## SrRuTeO6 (P312)
DFT-PBEsol results
largest spin moment on one atom: 1.236 μB